Computed values

formula & system & method & remark & result \\
\hline
monoclinic ZrO2(-111) hydroxylated to 4.5 bridged OH groups/nm² & Zr atom (bonded to 4 N, and to 2 O of the surface) of intact adsorbed Zr(NMe2)4, coverage 0.75 × 10¹⁴ cm⁻² & HSE06 ΔSCF on r2SCAN+rVV10 geometries & its lab check passed, but had no case like this; a bond of the surface opens; less sure for a transition metal in a compound & Zr 3d5/2 chemical shift referenced to the substrate's own Zr 3d5/2 line -0.55 eV \\
fully NH-covered TiN(111), with NH on the N sites that continue the bulk lattice & Zr atom (in Cl3Zr; bonded to 3 Cl, and to 3 N of the surface) of the adsorbed product of the step N-H* + ZrCl4 → N-ZrCl3* + HCl, coverage 1.08 × 10¹⁴ cm⁻² & RPBE ΔSCF on r2SCAN+rVV10 geometries & not checked against measurements; an idealized termination; the product may have lower forms; less sure for a transition metal in a compound & Zr 3d5/2 BE shift from Zr with 4 bonded Cl neighbors in ZrCl4 vapor (WF of the adsorbate-free surface added) -5.71 eV \\
clean GaAs(110) slab & Zr atom (bonded to 4 Cl, and to 2 As and Ga of the surface) of intact adsorbed ZrCl4, coverage 0.74 × 10¹⁴ cm⁻² & HSE06 ΔSCF on r2SCAN+rVV10 geometries & not checked against measurements; less sure, as electrons probably drifted into a level that the hole pulls down; less sure for a transition metal in a compound & EB(Zr 3d5/2) − EB(Zr 3d5/2 of Zr bonded to 4 Cl in gas-phase ZrCl4) -2.28 eV \\
surface-hydroxylated bixbyite-structured In2O3(111) bearing 3.4 bridge-bonded OH per nm² & Zr atom (in C9H17N2Zr; bonded to 2 N and 5 C, and to O of the surface) of the adsorbed product of the step O-H* + ZrCp(NMe2)3 → O-Zr(C5H5)(NMe2)2* + HNMe2, coverage 0.56 × 10¹⁴ cm⁻² & r2SCAN ΔSCF on r2SCAN+rVV10 geometries & not checked against measurements; the product may have lower forms; less sure for a transition metal in a compound & Zr 3d5/2 core-level shift (CLS) vs. gas-phase CpZr(NMe2)3 Zr bonded to 3 N and 5 C -0.02 eV; initial-state part of the Zr 3d5/2 shift (relative to Zr bonded to 3 N and 5 C in gaseous ZrCp(NMe2)3) 0.75 eV; final-state (screening) part of the Zr 3d5/2 shift (relative to Zr bonded to 3 N and 5 C in gaseous ZrCp(NMe2)3) -0.77 eV \\